BaSr2As6 [Cmmm] | r²SCAN+rVV10 | worst-axis resistivity scaling figure of merit ρ$_{0}$ × λ 40.7 ×10⁻¹⁶ Ω m²
LaMg$_{2}$In [P4/mmm, no. 123] | r²SCAN | worst-axis resistivity scaling figure of merit ρ$_{0}$ × λ 21.5 ×10⁻¹⁶ Ω m²
FeRh$_{4}$Ga$_{5}$ [P4/mmm, no. 123] | r²SCAN | worst-axis resistivity scaling figure of merit ρ$_{0}$ × λ 33.5 ×10⁻¹⁶ Ω m²
Mg$_{5}$Ag$_{4}$Zn [P4/mmm, no. 123] | r²SCAN | worst-axis resistivity scaling figure of merit ρ$_{0}$ × λ 12.7 ×10⁻¹⁶ Ω m²
Sr$_{2}$Fe$_{2}$Ge$_{2}$N [C2/m, no. 12] | r²SCAN | worst-axis resistivity scaling figure of merit ρ$_{0}$ × λ 197 ×10⁻¹⁶ Ω m²
Ba$_{4}$GaBr$_{3}$ [P2/c, no. 13] | r²SCAN+rVV10 | worst-axis resistivity scaling figure of merit ρ$_{0}$ × λ 76.0 ×10⁻¹⁶ Ω m² | current spin polarisation P 16 %
Sc$_{4}$Ga$_{2}$S [C2/m, no. 12] | r²SCAN | worst-axis resistivity scaling figure of merit ρ$_{0}$ × λ 32.4 ×10⁻¹⁶ Ω m²
SrCoZn$_{11}$ [C2/m, no. 12] | r²SCAN | worst-axis resistivity scaling figure of merit ρ$_{0}$ × λ 38.3 ×10⁻¹⁶ Ω m²
LaY$_{2}$Sn [Cmcm, no. 63] | r²SCAN | worst-axis resistivity scaling figure of merit ρ$_{0}$ × λ 55.5 ×10⁻¹⁶ Ω m² | current spin polarisation P 50 %
Hf$_{10}$AgSb$_{5}$ [I422, no. 97] | r²SCAN | worst-axis resistivity scaling figure of merit ρ$_{0}$ × λ 56.4 ×10⁻¹⁶ Ω m²
Y$_{3}$Mg$_{3}$PdZn$_{2}$ [P-62m, no. 189] | r²SCAN | worst-axis resistivity scaling figure of merit ρ$_{0}$ × λ 18.9 ×10⁻¹⁶ Ω m²
BaRhIn [P21/c] | r²SCAN | worst-axis resistivity scaling figure of merit ρ$_{0}$ × λ 51.8 ×10⁻¹⁶ Ω m²
Nb6Mo5Rh [Immm] | r²SCAN | worst-axis resistivity scaling figure of merit ρ$_{0}$ × λ 11.5 ×10⁻¹⁶ Ω m²
NiHfTe$_{2}$ [Cmce, no. 64] | r²SCAN+rVV10 | worst-axis resistivity scaling figure of merit ρ$_{0}$ × λ 200 ×10⁻¹⁶ Ω m²
Ba2Ga3Ge5 [P-4m2] | r²SCAN | worst-axis resistivity scaling figure of merit ρ$_{0}$ × λ 252 ×10⁻¹⁶ Ω m²
LaNi$_{4}$Rh [Cmmm, no. 65] | r²SCAN | worst-axis resistivity scaling figure of merit ρ$_{0}$ × λ 13.9 ×10⁻¹⁶ Ω m² | current spin polarisation P -6 %
TiRhSn [P-62m, no. 189] | r²SCAN | worst-axis resistivity scaling figure of merit ρ$_{0}$ × λ 119 ×10⁻¹⁶ Ω m² | current spin polarisation P 90 %
Ca6MgIn5 [Cmmm] | r²SCAN | worst-axis resistivity scaling figure of merit ρ$_{0}$ × λ 24.5 ×10⁻¹⁶ Ω m²
Zr$_{8}$O$_{2}$N [P-3m1, no. 164] | r²SCAN | worst-axis resistivity scaling figure of merit ρ$_{0}$ × λ 32.9 ×10⁻¹⁶ Ω m²
K$_{3}$Sb$_{2}$ [C2/c, no. 15] | r²SCAN+rVV10 | worst-axis resistivity scaling figure of merit ρ$_{0}$ × λ 63.0 ×10⁻¹⁶ Ω m²
BaPtGa$_{4}$ [Pmma, no. 51] | r²SCAN | worst-axis resistivity scaling figure of merit ρ$_{0}$ × λ 24.9 ×10⁻¹⁶ Ω m²
V2CoRh9 [P4/mmm] | r²SCAN | worst-axis resistivity scaling figure of merit ρ$_{0}$ × λ 15.6 ×10⁻¹⁶ Ω m²
Ca$_{2}$YAu [P4mm, no. 99] | r²SCAN | worst-axis resistivity scaling figure of merit ρ$_{0}$ × λ 25.9 ×10⁻¹⁶ Ω m² | current spin polarisation P 8 %
ZrTi$_{7}$Ni$_{5}$ [Imm2, no. 44] | r²SCAN | worst-axis resistivity scaling figure of merit ρ$_{0}$ × λ 22.8 ×10⁻¹⁶ Ω m² | current spin polarisation P 2 %
Ta3NbC [C2/m] | r²SCAN | worst-axis resistivity scaling figure of merit ρ$_{0}$ × λ 25.9 ×10⁻¹⁶ Ω m²
MnCo$_{2}$NiGa$_{4}$ [R-3m, no. 166] | r²SCAN | worst-axis resistivity scaling figure of merit ρ$_{0}$ × λ 14.8 ×10⁻¹⁶ Ω m² | current spin polarisation P 78 %
CaLaCo$_{4}$Si$_{2}$ [P-6m2, no. 187] | r²SCAN | worst-axis resistivity scaling figure of merit ρ$_{0}$ × λ 46.8 ×10⁻¹⁶ Ω m²
LaPd$_{7}$Bi$_{2}$ [I4/mmm, no. 139] | r²SCAN | worst-axis resistivity scaling figure of merit ρ$_{0}$ × λ 29.6 ×10⁻¹⁶ Ω m²
Rh$_{2}$ZrIn [I4/mmm, no. 139] | r²SCAN | worst-axis resistivity scaling figure of merit ρ$_{0}$ × λ 79.5 ×10⁻¹⁶ Ω m²
Zr$_{2}$Ni$_{4}$ZnAl [P-3m1, no. 164] | r²SCAN | worst-axis resistivity scaling figure of merit ρ$_{0}$ × λ 11.8 ×10⁻¹⁶ Ω m²
LaNiPdGa$_{2}$ [P4/nmm, no. 129] | r²SCAN | worst-axis resistivity scaling figure of merit ρ$_{0}$ × λ 28.1 ×10⁻¹⁶ Ω m²
AuGaAl [P4$_{2}$/mmc, no. 131] | r²SCAN | worst-axis resistivity scaling figure of merit ρ$_{0}$ × λ 11.3 ×10⁻¹⁶ Ω m²